Relaxed structures from a DFT study of B on Be's site next to B on Be's site in BeO (P63mc)

They can include metastable forms and reference structures, such as a clean host or a free molecule. Learned potentials proposed many of the starting structures, and made any amorphous part.

A periodic cell (B2Be148O150, charge +2), relaxed in r2SCAN:
300
Lattice="13.4541 0 0 -6.727 11.6516 0 0 0 13.1118" pbc="T T T"
Be 5.37 1.548 0.011
Be 10.773 1.546 0.008
Be 0.004 1.552 0.006
Be 2.687 1.553 0.005
Be -1.331 3.89 0.004
Be 1.347 3.887 0.004
Be 4.024 3.889 0.006
Be -2.679 6.225 0.004
Be 0.006 6.219 0.006
Be 2.687 6.217 0.004
Be 5.368 6.224 0.007
Be 8.07 6.228 0.008
Be -1.343 8.546 0.004
Be 1.345 8.542 0.004
Be 4.033 8.544 0.003
Be 6.724 8.549 0.005
Be -4.036 8.55 0.006
Be -5.383 10.875 0.004
Be -2.694 10.873 0.005
Be -0.003 10.863 0.006
Be 2.692 10.86 0.007
Be 5.383 10.871 0.005
O 5.381 1.554 1.647
O 8.072 1.566 1.614
O 10.762 1.555 1.643
O -1.35 3.883 1.644
O 4.039 3.883 1.648
O 6.737 3.879 1.614
O 9.408 3.879 1.611
O -2.694 6.212 1.644
O 5.383 6.212 1.648
O 8.073 6.214 1.643
O 0 10.879 1.648
O 2.689 10.878 1.648
O -0.002 1.554 1.651
O 2.69 1.554 1.651
O 1.344 3.883 1.651
O -0.002 6.214 1.652
O 2.691 6.214 1.651
O -4.037 8.544 1.651
O -1.347 8.545 1.651
O 1.344 8.546 1.651
O 4.036 8.545 1.651
O 6.726 8.544 1.651
O -5.383 10.875 1.652
O -2.691 10.875 1.651
O 5.38 10.876 1.651
Be 1.345 0.776 2.188
Be 4.03 0.774 2.188
Be 6.722 0.775 2.179
Be 9.42 0.775 2.178
Be 12.113 0.774 2.187
Be 0.002 3.106 2.187
Be 2.688 3.106 2.188
Be 5.377 3.105 2.179
Be 8.07 3.107 2.171
Be 10.767 3.104 2.173
Be -1.344 5.439 2.185
Be 1.345 5.438 2.188
Be 4.033 5.439 2.188
Be 6.726 5.441 2.178
Be 9.416 5.443 2.173
Be -2.692 7.771 2.187
Be -0.001 7.769 2.188
Be 2.69 7.768 2.188
Be 5.38 7.77 2.188
Be 8.071 7.774 2.187
Be -4.038 10.1 2.188
Be -1.349 10.098 2.188
Be 1.344 10.096 2.188
Be 4.037 10.097 2.188
Be 6.727 10.099 2.189
O 1.343 0.778 3.838
O 4.037 0.778 3.837
O 6.73 0.78 3.83
O 9.414 0.781 3.83
O 12.104 0.779 3.839
O -0.005 3.109 3.839
O 2.69 3.108 3.838
O 5.385 3.109 3.83
O 8.07 3.107 3.819
O 10.76 3.108 3.824
O -1.35 5.436 3.839
O 1.343 5.437 3.839
O 4.036 5.437 3.837
O 6.728 5.434 3.83
O 9.416 5.435 3.824
O -2.693 7.764 3.839
O -0.002 7.767 3.839
O 2.689 7.768 3.838
O 5.381 7.766 3.838
O 8.071 7.764 3.839
O -4.037 10.097 3.838
O -1.346 10.098 3.838
O 1.344 10.1 3.837
O 4.034 10.099 3.838
O 6.725 10.098 3.839
Be 9.418 3.885 4.33
Be 8.07 1.549 4.354
Be 0 1.553 4.37
Be 2.688 1.554 4.371
Be 5.379 1.553 4.364
Be 10.762 1.552 4.359
Be -1.345 3.885 4.362
Be 1.344 3.885 4.371
Be 4.033 3.885 4.367
Be 6.721 3.885 4.354
Be -2.691 6.216 4.362
Be 0.001 6.216 4.369
Be 2.688 6.215 4.37
Be 5.377 6.216 4.366
Be 8.07 6.215 4.359
Be -4.037 8.546 4.37
Be -1.346 8.544 4.371
Be 1.344 8.543 4.37
Be 4.034 8.544 4.37
Be 6.724 8.545 4.371
Be -5.383 10.875 4.371
Be -2.693 10.874 4.371
Be -0.002 10.873 4.367
Be 2.689 10.872 4.366
Be 5.38 10.873 4.371
O -0.005 1.555 6.025
O 2.689 1.554 6.024
O 5.384 1.556 6.023
O 8.073 1.564 6.025
O 10.755 1.566 6.033
O -1.363 3.879 6.034
O 1.339 3.882 6.027
O 4.04 3.881 6.025
O 6.736 3.881 6.025
O 9.415 3.883 5.992
O -2.704 6.202 6.034
O -0.007 6.211 6.024
O 2.69 6.213 6.023
O 5.386 6.21 6.024
O 8.079 6.202 6.033
O -4.038 8.54 6.025
O -1.351 8.541 6.027
O 1.343 8.546 6.023
O 4.036 8.545 6.024
O 6.729 8.541 6.026
O -5.384 10.875 6.024
O -2.692 10.875 6.024
O -0.001 10.881 6.025
O 2.689 10.882 6.024
O 5.378 10.879 6.026
Be 6.722 0.777 6.545
Be 9.416 0.771 6.545
Be 5.378 3.104 6.545
Be 8.082 3.113 6.479
Be 10.747 3.114 6.503
Be 6.72 5.44 6.545
Be 9.415 5.421 6.503
Be 1.344 0.776 6.554
Be 4.031 0.775 6.551
Be 12.11 0.778 6.551
Be -0.003 3.104 6.553
Be 2.688 3.105 6.553
Be -1.343 5.44 6.551
Be 1.344 5.437 6.554
Be 4.032 5.438 6.552
Be -2.696 7.768 6.553
Be -0.002 7.768 6.554
Be 2.689 7.768 6.554
Be 5.38 7.769 6.553
Be 8.073 7.769 6.552
Be -4.039 10.099 6.554
Be -1.35 10.098 6.553
Be 1.343 10.096 6.552
Be 4.036 10.097 6.553
Be 6.727 10.099 6.554
O 1.338 0.78 8.209
O 4.041 0.781 8.208
O 6.747 0.805 8.217
O 9.407 0.785 8.22
O 12.087 0.8 8.211
O -0.033 3.112 8.213
O 2.692 3.108 8.21
O 5.415 3.111 8.217
O 8.175 3.167 8.221
O -1.351 5.435 8.213
O 1.342 5.436 8.209
O 4.038 5.435 8.208
O 6.728 5.425 8.22
O -2.704 7.738 8.213
O 8.081 7.738 8.211
O -0.004 7.767 8.209
O 2.689 7.768 8.208
O 5.382 7.763 8.21
O -4.038 10.092 8.209
O -1.345 10.1 8.21
O 1.343 10.102 8.208
O 4.031 10.102 8.21
O 6.724 10.097 8.208
O 10.626 3.174 8.266
O 9.406 5.287 8.266
Be 8.084 1.546 8.716
Be -0.003 1.555 8.744
Be 2.687 1.553 8.74
Be 5.376 1.551 8.739
Be 1.344 3.887 8.74
Be 4.034 3.888 8.737
Be 6.725 3.899 8.716
B 9.392 3.87 8.712
Be 0.011 6.221 8.743
Be 2.688 6.215 8.74
Be 5.367 6.218 8.74
Be -4.038 8.543 8.744
Be -1.344 8.543 8.74
Be 1.344 8.543 8.74
Be 4.033 8.543 8.74
Be 6.723 8.544 8.74
Be -5.383 10.875 8.742
Be -2.694 10.873 8.74
Be 0.001 10.873 8.737
Be 2.686 10.861 8.74
Be 5.379 10.873 8.74
Be 10.747 1.524 8.757
Be -1.333 3.915 8.76
Be -2.658 6.211 8.76
Be 8.038 6.216 8.757
O 9.312 3.824 10.306
O -0.003 1.555 10.393
O 2.69 1.555 10.392
O 5.379 1.553 10.393
O 10.762 1.554 10.393
O 8.071 1.687 10.414
O 6.84 3.817 10.414
O -1.367 3.884 10.392
O 1.344 3.883 10.39
O 4.061 3.88 10.39
O -2.703 6.197 10.392
O -0.005 6.212 10.393
O 2.695 6.211 10.392
O 5.397 6.194 10.393
O 8.071 6.214 10.393
O -4.037 8.542 10.393
O -1.347 8.545 10.39
O 4.036 8.545 10.392
O 6.727 8.542 10.39
O 1.344 8.551 10.392
O -5.383 10.875 10.392
O -2.691 10.875 10.392
O 0.008 10.9 10.39
O 2.68 10.899 10.393
O 5.379 10.877 10.39
Be 1.346 0.774 10.93
Be 4.019 0.768 10.93
Be 6.682 0.768 10.945
Be 12.128 0.763 10.934
Be 0.012 3.102 10.932
Be 2.689 3.104 10.928
Be 5.35 3.073 10.945
B 8.045 3.092 10.905
Be 10.812 3.068 10.94
Be -1.337 5.443 10.941
Be 1.348 5.439 10.931
Be 4.034 5.437 10.932
Be 9.407 5.501 10.94
Be -2.69 7.782 10.932
Be 0.002 7.77 10.931
Be 2.689 7.768 10.929
Be 5.38 7.772 10.929
Be 8.07 7.793 10.934
Be -4.038 10.101 10.929
Be -1.35 10.099 10.928
Be 1.343 10.097 10.932
Be 4.038 10.096 10.929
Be 6.728 10.099 10.928
Be 9.453 0.767 10.95
Be 6.735 5.474 10.95
O 8.089 3.118 12.396
O 1.344 0.778 12.577
O 4.037 0.778 12.576
O 6.728 0.782 12.569
O 9.418 0.779 12.57
O 12.107 0.778 12.576
O -0.002 3.108 12.574
O 2.692 3.108 12.574
O 5.386 3.107 12.569
O 10.758 3.11 12.553
O -1.346 5.438 12.577
O 1.345 5.438 12.577
O 4.037 5.437 12.577
O 6.729 5.438 12.57
O 9.417 5.433 12.553
O -2.692 7.766 12.574
O -0.001 7.768 12.577
O 2.69 7.768 12.577
O 5.381 7.767 12.575
O 8.072 7.767 12.576
O -4.037 10.098 12.577
O -1.344 10.1 12.574
O 1.344 10.101 12.577
O 4.034 10.099 12.575
O 6.725 10.098 12.576
Be 8.074 1.513 13.098
Be 6.692 3.907 13.098
Be 9.452 3.904 13.094

A periodic cell (B2Be148O150), relaxed in r2SCAN:
300
Lattice="13.4541 0 0 -6.727 11.6516 0 0 0 13.1118" pbc="T T T"
Be 0.005 1.547 0.003
Be 2.691 1.547 0.006
Be 5.378 1.532 0.023
Be 8.077 1.52 0.032
Be 10.772 1.537 0.014
Be -1.342 3.876 0.005
Be 1.346 3.879 0.003
Be 4.033 3.877 0.009
Be 6.725 3.857 0.019
Be 9.425 3.868 0.014
Be 1.339 8.531 0.002
Be -2.698 10.86 0.002
Be -0.005 10.853 0.013
Be 2.693 10.855 0.011
O -2.697 6.207 1.638
O -0.006 6.208 1.65
O 2.687 6.21 1.648
O 5.38 6.211 1.64
O 8.069 6.21 1.631
O -4.041 8.54 1.626
O -1.352 8.538 1.648
O 4.032 8.542 1.64
O 6.728 8.543 1.621
O -5.381 10.877 1.641
O 5.382 10.873 1.645
O 8.073 1.543 1.671
O 10.765 1.548 1.66
O 0.003 1.554 1.653
O 2.695 1.555 1.658
O 5.384 1.551 1.667
O -1.345 3.88 1.655
O 1.348 3.882 1.655
O 4.04 3.881 1.656
O 6.729 3.878 1.658
O 9.419 3.877 1.655
O 1.339 8.538 1.651
O -2.691 10.874 1.652
O -0.003 10.868 1.661
O 2.688 10.868 1.657
Be 1.349 0.777 2.187
Be 4.037 0.776 2.197
Be 6.725 0.769 2.203
Be 9.421 0.769 2.197
Be 12.114 0.774 2.188
Be 0.003 3.106 2.191
Be 2.694 3.108 2.195
Be 5.384 3.107 2.201
Be 8.074 3.102 2.197
Be 10.766 3.103 2.193
Be -1.351 5.436 2.187
Be 1.342 5.436 2.188
Be 4.033 5.437 2.184
Be 6.726 5.44 2.18
Be 9.416 5.435 2.178
Be -2.7 7.763 2.175
Be -0.007 7.763 2.186
Be 2.688 7.765 2.182
Be 5.382 7.773 2.167
Be 8.07 7.773 2.164
Be -4.038 10.097 2.176
Be -1.351 10.092 2.189
Be 1.342 10.091 2.191
Be 4.038 10.095 2.182
Be 6.73 10.098 2.173
O 1.353 0.79 3.837
O 4.048 0.793 3.849
O 9.417 0.78 3.845
O 12.112 0.786 3.836
O 0.004 3.114 3.842
O 2.702 3.119 3.849
O 8.073 3.112 3.847
O 10.763 3.11 3.844
O -1.353 5.44 3.84
O 1.341 5.442 3.839
O 4.031 5.443 3.829
O 9.419 5.437 3.822
O 6.727 5.454 3.823
O -2.695 7.766 3.826
O -0.006 7.767 3.836
O 2.685 7.772 3.83
O 5.377 7.787 3.807
O 8.072 7.79 3.803
O -4.031 10.114 3.823
O -1.347 10.1 3.838
O 1.341 10.099 3.839
O 4.034 10.108 3.828
O 6.729 10.114 3.82
O 6.727 0.782 3.854
O 5.395 3.123 3.854
Be 5.37 6.242 4.344
Be 8.082 6.247 4.342
Be 0.006 1.56 4.374
Be 2.699 1.566 4.381
Be 5.392 1.575 4.395
Be 8.074 1.556 4.379
Be 10.766 1.556 4.375
Be -1.344 3.888 4.376
Be 1.352 3.89 4.379
Be 4.051 3.898 4.387
Be 6.739 3.914 4.381
Be 9.417 3.889 4.373
Be -2.702 6.217 4.373
Be -0.008 6.215 4.375
Be 2.687 6.221 4.37
Be -1.353 8.545 4.37
Be 1.339 8.545 4.37
Be -4.036 8.561 4.361
Be 4.031 8.556 4.359
Be 6.725 8.562 4.357
Be -5.378 10.885 4.367
Be -2.688 10.887 4.375
Be -0.003 10.875 4.378
Be 2.688 10.876 4.371
Be 5.383 10.882 4.366
O 0.006 1.567 6.024
O 2.709 1.578 6.031
O 8.073 1.562 6.036
O 10.761 1.559 6.026
O -1.347 3.886 6.028
O 1.361 3.892 6.031
O 9.409 3.881 6.036
O 6.768 3.951 6.049
O -2.716 6.209 6.035
O -0.015 6.213 6.027
O 2.683 6.224 6.021
O 5.351 6.267 5.969
O 8.101 6.272 5.953
O -1.352 8.548 6.02
O 1.331 8.547 6.02
O -4.015 8.585 5.989
O 4.012 8.571 6.003
O 6.708 8.581 5.988
O -5.375 10.899 6.015
O -2.674 10.91 6.022
O -0.002 10.882 6.027
O 2.679 10.883 6.02
O 5.374 10.895 6.013
O 5.411 1.605 6.061
O 4.077 3.906 6.052
Be 8.068 3.107 6.549
Be 9.359 5.454 6.54
Be 6.734 5.587 6.489
Be -2.713 7.779 6.549
Be 5.369 7.821 6.541
Be 1.359 0.796 6.558
Be 4.059 0.811 6.567
Be 6.732 0.777 6.571
Be 9.422 0.774 6.56
Be 12.114 0.787 6.556
Be 0.009 3.117 6.56
Be 2.723 3.129 6.57
Be 10.764 3.108 6.556
Be 5.459 3.181 6.598
Be -1.369 5.441 6.562
Be 1.341 5.446 6.558
Be 4.046 5.472 6.55
Be -0.014 7.769 6.556
Be 2.682 7.781 6.551
Be 8.076 7.832 6.586
Be -4.026 10.125 6.556
Be -1.351 10.103 6.557
Be 1.339 10.098 6.558
Be 4.03 10.115 6.55
Be 6.728 10.122 6.552
O 6.741 5.972 8.014
O 8.092 8.031 8.131
O 6.732 0.741 8.229
O 9.429 0.749 8.216
O 1.368 0.818 8.208
O 4.084 0.838 8.219
O 12.113 0.8 8.208
O 0.013 3.124 8.211
O 2.759 3.142 8.221
O 10.759 3.094 8.214
O -1.406 5.435 8.213
O 1.336 5.445 8.209
O 9.236 5.357 8.219
O 4.057 5.482 8.203
O -2.716 7.76 8.197
O -0.02 7.76 8.207
O 2.671 7.779 8.204
O 5.317 7.887 8.187
O -1.35 10.091 8.209
O 1.338 10.088 8.212
O 4.02 10.128 8.202
O -3.997 10.181 8.201
O 6.711 10.177 8.195
O 8.069 2.953 8.291
O 5.606 3.239 8.306
Be 0.012 1.566 8.741
Be 2.72 1.582 8.747
Be -1.347 3.884 8.744
Be 1.37 3.896 8.742
Be -2.784 6.225 8.741
Be -0.03 6.21 8.738
Be 2.687 6.229 8.736
Be 5.372 6.351 8.7
Be -1.372 8.531 8.736
Be 1.327 8.534 8.741
Be -4.062 8.59 8.706
Be 4.008 8.588 8.737
Be 6.75 8.587 8.685
Be -5.372 10.9 8.725
Be -2.674 10.907 8.743
Be 2.689 10.856 8.747
Be 5.379 10.895 8.736
Be 8.086 1.428 8.788
Be 10.772 1.536 8.751
Be 5.438 1.572 8.773
Be 9.43 3.809 8.772
Be 4.12 3.948 8.767
B 7.74 5.397 8.814
Be -0.011 10.841 8.751
B 7.041 3.823 8.965
O 7.998 6.073 10.276
O 5.384 1.515 10.411
O 8.089 1.48 10.432
O 10.769 1.529 10.403
O 0.005 1.551 10.394
O 2.7 1.553 10.399
O 6.755 3.715 10.445
O 9.427 3.82 10.416
O -1.346 3.87 10.394
O 1.355 3.88 10.393
O 4.062 3.875 10.407
O -2.738 6.187 10.379
O -0.019 6.2 10.389
O 2.687 6.206 10.389
O 5.385 6.191 10.37
O -4.049 8.529 10.376
O -1.364 8.524 10.389
O 1.332 8.527 10.394
O 4.025 8.537 10.393
O 6.715 8.535 10.365
O -0.006 10.844 10.404
O 2.69 10.847 10.401
O -5.381 10.874 10.384
O -2.691 10.866 10.397
O 5.379 10.869 10.393
Be 8.049 7.734 10.812
Be 1.35 0.771 10.924
Be 4.03 0.753 10.936
Be 12.12 0.762 10.931
Be 0.008 3.101 10.928
Be 2.696 3.103 10.93
Be 10.785 3.075 10.944
Be -1.365 5.425 10.919
Be 1.338 5.433 10.924
Be 4.034 5.435 10.924
Be 6.686 5.388 10.943
Be 9.394 5.385 10.909
Be -2.717 7.754 10.912
Be -0.016 7.754 10.925
Be 2.684 7.76 10.925
Be 5.381 7.762 10.906
Be -4.046 10.082 10.913
Be -1.357 10.076 10.93
Be 1.342 10.074 10.935
Be 4.041 10.083 10.93
Be 6.73 10.086 10.907
Be 6.726 0.731 10.958
Be 9.439 0.73 10.952
Be 5.357 3.035 10.961
Be 8.127 3.005 11.005
O 8.063 7.726 12.515
O 1.349 0.772 12.577
O 4.035 0.765 12.587
O 6.725 0.756 12.6
O 9.426 0.756 12.597
O 12.115 0.768 12.582
O 0.003 3.102 12.579
O 2.693 3.102 12.581
O 5.379 3.084 12.595
O 8.082 3.072 12.613
O 10.769 3.09 12.589
O -1.357 5.426 12.57
O 1.339 5.431 12.575
O 4.032 5.428 12.575
O 6.715 5.402 12.564
O 9.401 5.414 12.557
O -2.7 7.75 12.564
O -0.009 7.756 12.576
O 2.685 7.758 12.576
O 5.377 7.751 12.56
O -4.041 10.084 12.567
O -1.352 10.083 12.581
O 1.343 10.084 12.585
O 4.039 10.087 12.579
O 6.73 10.086 12.563
Be -2.702 6.203 13.1
Be -0.009 6.206 13.11
Be 2.685 6.208 13.11
Be 5.373 6.206 13.107
Be 8.065 6.199 13.094
Be -4.051 8.524 13.08
Be -1.356 8.53 13.109
Be 4.035 8.534 13.104
Be 6.73 8.527 13.077
Be -5.382 10.866 13.103
Be 5.387 10.863 13.108

A periodic cell (B2Be148O150, charge -1, net moment 1 μB), relaxed in r2SCAN:
300
Lattice="13.4541 0 0 -6.727 11.6516 0 0 0 13.1118" pbc="T T T"
Be 0.008 1.549 0.002
Be 5.384 1.545 0.006
Be 8.082 1.524 0.036
Be 10.775 1.54 0.02
Be -1.333 3.879 0.013
Be 6.734 3.863 0.013
Be 9.438 3.871 0.029
Be -2.689 6.21 0
Be 0.003 6.209 -0.001
Be 1.347 8.535 0
Be 0 10.862 0.007
Be 2.697 10.859 0.01
O 2.692 1.554 1.648
O 4.041 3.881 1.647
O -2.689 6.211 1.647
O 2.691 6.212 1.644
O 5.384 6.212 1.641
O 8.074 6.212 1.643
O -4.037 8.542 1.632
O -1.346 8.541 1.648
O 4.036 8.542 1.643
O 6.729 8.544 1.628
O -5.382 10.877 1.642
O -2.69 10.873 1.646
O 5.382 10.874 1.649
O 8.075 1.544 1.676
O 10.765 1.549 1.668
O 0.001 1.554 1.654
O 5.384 1.552 1.657
O -1.342 3.883 1.662
O 1.348 3.884 1.65
O 6.731 3.88 1.658
O 9.424 3.881 1.669
O 0 6.211 1.65
O 1.345 8.54 1.65
O 0 10.869 1.656
O 2.691 10.869 1.659
Be 1.348 0.777 2.186
Be 4.036 0.777 2.186
Be 6.725 0.771 2.199
Be 9.42 0.771 2.204
Be 12.112 0.775 2.193
Be 0.004 3.107 2.192
Be 2.694 3.107 2.185
Be 5.384 3.108 2.197
Be 8.072 3.105 2.206
Be 10.766 3.106 2.204
Be -1.345 5.438 2.191
Be 1.347 5.437 2.186
Be 4.038 5.436 2.18
Be 6.728 5.437 2.188
Be 9.42 5.437 2.189
Be -2.694 7.767 2.179
Be -0.001 7.765 2.186
Be 2.692 7.765 2.182
Be 5.385 7.769 2.174
Be 8.072 7.773 2.172
Be -4.037 10.098 2.176
Be -1.348 10.095 2.186
Be 1.345 10.093 2.191
Be 4.038 10.095 2.186
Be 6.729 10.097 2.178
O 1.343 0.785 3.834
O 4.034 0.783 3.83
O 6.727 0.776 3.84
O 9.414 0.781 3.85
O 12.105 0.784 3.841
O -0.005 3.112 3.84
O 2.687 3.112 3.83
O 5.384 3.116 3.844
O -1.349 5.44 3.84
O 1.342 5.441 3.834
O 4.031 5.445 3.821
O 6.725 5.447 3.83
O 9.422 5.438 3.828
O -2.692 7.769 3.825
O -0.003 7.768 3.834
O 2.687 7.771 3.83
O 5.377 7.781 3.815
O 8.071 7.787 3.808
O -4.037 10.109 3.82
O -1.347 10.099 3.832
O 1.343 10.098 3.837
O 4.032 10.105 3.832
O 6.724 10.11 3.824
O 8.065 3.113 3.855
O 10.757 3.111 3.852
Be -0.002 1.559 4.376
Be 2.692 1.561 4.375
Be 5.381 1.559 4.38
Be 8.064 1.56 4.389
Be 10.758 1.559 4.386
Be -1.352 3.888 4.382
Be 1.344 3.888 4.375
Be 4.034 3.893 4.375
Be 6.72 3.904 4.41
Be 9.406 3.891 4.392
Be -2.698 6.219 4.374
Be -0.004 6.216 4.375
Be 2.69 6.218 4.371
Be 5.375 6.23 4.36
Be 8.079 6.239 4.353
Be -1.351 8.546 4.37
Be 1.342 8.545 4.372
Be -4.038 8.556 4.364
Be 4.033 8.551 4.366
Be 6.724 8.555 4.366
Be -5.382 10.881 4.369
Be -2.693 10.882 4.369
Be -0.004 10.876 4.376
Be 2.686 10.877 4.377
Be 5.379 10.881 4.372
O 5.386 1.547 6.004
O -0.008 1.565 6.023
O 2.69 1.565 6.02
O 8.061 1.563 6.038
O 10.749 1.565 6.034
O -1.361 3.89 6.03
O 1.333 3.892 6.019
O 4.019 3.907 6.001
O 9.393 3.892 6.049
O -2.7 6.219 6.026
O -0.011 6.216 6.024
O 2.681 6.224 6.018
O 5.359 6.252 5.986
O 8.105 6.262 5.955
O -1.346 8.547 6.016
O 1.336 8.547 6.019
O -4.016 8.575 5.988
O 4.016 8.566 6.007
O 6.706 8.573 5.994
O -5.384 10.89 6.014
O -2.686 10.885 6.009
O -0.002 10.873 6.021
O 2.678 10.883 6.022
O 5.368 10.893 6.016
O 6.724 3.929 6.069
Be 4.046 5.449 6.549
Be 9.378 5.471 6.543
Be 6.744 5.553 6.541
Be 1.345 0.789 6.558
Be 4.04 0.787 6.562
Be 6.712 0.778 6.566
Be 9.405 0.781 6.568
Be 12.1 0.789 6.562
Be -0.009 3.117 6.562
Be 2.692 3.122 6.565
Be 5.362 3.117 6.606
Be 8.027 3.116 6.592
Be 10.742 3.12 6.577
Be -1.363 5.445 6.564
Be 1.341 5.443 6.557
Be -2.706 7.783 6.551
Be -0.009 7.77 6.556
Be 2.686 7.775 6.554
Be 5.372 7.801 6.555
Be 8.073 7.818 6.596
Be -4.033 10.112 6.558
Be -1.353 10.101 6.554
Be 1.337 10.099 6.559
Be 4.027 10.111 6.555
Be 6.721 10.114 6.558
O 6.831 6.023 8.041
O 5.195 2.98 8.139
O 8.105 8.054 8.135
O 4.015 0.747 8.206
O 6.716 0.742 8.217
O 1.335 0.8 8.204
O 9.416 0.756 8.22
O 12.094 0.801 8.212
O -0.019 3.123 8.211
O 2.647 3.124 8.208
O 10.749 3.116 8.229
O -1.383 5.446 8.215
O 1.337 5.446 8.207
O 9.335 5.45 8.212
O 4.065 5.458 8.193
O -2.695 7.779 8.2
O -0.009 7.765 8.206
O 2.677 7.774 8.204
O 5.322 7.868 8.195
O -1.347 10.088 8.206
O 1.339 10.089 8.211
O 4.016 10.124 8.206
O -4.009 10.163 8.201
O 6.698 10.171 8.198
O 8.095 2.975 8.282
Be -0.006 1.565 8.739
Be 2.694 1.566 8.728
Be 5.353 1.559 8.72
Be -1.361 3.891 8.749
Be 1.337 3.89 8.739
Be 4.073 3.871 8.715
Be -2.748 6.246 8.743
Be -0.015 6.215 8.738
Be 2.708 6.213 8.728
Be 5.419 6.296 8.702
Be -1.357 8.541 8.736
Be 1.337 8.536 8.74
Be -4.051 8.595 8.712
Be 4.016 8.576 8.737
Be 6.752 8.577 8.69
Be -5.382 10.891 8.723
Be -2.69 10.884 8.74
Be -0.013 10.856 8.744
Be 2.685 10.865 8.746
Be 5.37 10.896 8.738
Be 8.058 1.463 8.781
Be 10.753 1.557 8.753
Be 9.388 3.869 8.807
B 7.882 5.492 8.865
B 7.272 3.988 9.064
O 8.06 6.152 10.323
O 5.385 1.521 10.399
O 8.093 1.498 10.435
O 10.772 1.537 10.41
O 0.003 1.553 10.396
O 2.696 1.552 10.391
O -1.334 3.878 10.404
O 1.351 3.884 10.396
O 4.061 3.873 10.392
O -2.706 6.204 10.394
O -0.004 6.208 10.392
O 2.7 6.206 10.386
O 5.407 6.193 10.378
O -4.03 8.545 10.386
O -1.348 8.533 10.393
O 1.343 8.531 10.395
O 4.032 8.538 10.396
O 6.724 8.542 10.373
O -5.38 10.875 10.386
O -2.687 10.865 10.401
O 0 10.852 10.402
O 2.694 10.853 10.403
O 5.379 10.872 10.396
O 6.817 3.759 10.496
O 9.47 3.839 10.464
Be 8.07 7.756 10.832
Be 9.436 0.741 10.949
Be 1.352 0.774 10.918
Be 4.038 0.765 10.922
Be 6.724 0.751 10.941
Be 12.119 0.766 10.931
Be 0.013 3.105 10.929
Be 2.707 3.106 10.915
Be 5.387 3.058 10.906
Be -1.347 5.432 10.925
Be 1.352 5.434 10.92
Be 4.053 5.423 10.904
Be 6.722 5.402 10.942
Be 9.429 5.406 10.94
Be -2.7 7.765 10.918
Be -0.003 7.76 10.924
Be 2.695 7.757 10.921
Be 5.392 7.759 10.903
Be -4.038 10.092 10.916
Be -1.349 10.086 10.927
Be 1.345 10.082 10.931
Be 4.042 10.085 10.929
Be 6.731 10.089 10.908
Be 8.15 3.024 11.027
Be 10.802 3.082 10.959
O 8.073 7.743 12.535
O 1.349 0.774 12.575
O 4.038 0.77 12.581
O 6.732 0.762 12.595
O 9.432 0.759 12.6
O 12.118 0.769 12.586
O 0.009 3.103 12.583
O 2.698 3.104 12.575
O 5.391 3.093 12.579
O 8.103 3.074 12.639
O 10.785 3.092 12.607
O -1.344 5.431 12.579
O 1.348 5.434 12.575
O 4.043 5.43 12.569
O 6.732 5.418 12.576
O 9.418 5.425 12.582
O -2.69 7.759 12.573
O 0 7.761 12.578
O 2.692 7.76 12.575
O 5.385 7.756 12.564
O -4.038 10.091 12.572
O -1.345 10.088 12.581
O 1.348 10.088 12.584
O 4.042 10.089 12.582
O 6.731 10.09 12.567
Be 2.695 1.55 13.108
Be 1.355 3.88 13.11
Be 4.046 3.876 13.105
Be 2.697 6.207 13.104
Be 5.383 6.207 13.104
Be 8.074 6.209 13.106
Be -4.043 8.533 13.088
Be -1.347 8.537 13.11
Be 4.042 8.534 13.104
Be 6.734 8.532 13.084
Be -5.38 10.87 13.103
Be -2.692 10.868 13.109
Be 5.389 10.865 13.11
